PW91 predicts that paraelectric lithium niobate [R3̄c] (remark: doubtful: it includes the strain energy of another functional's geometry) has an energy relative to the R3c structure of 27.38 meV/atom.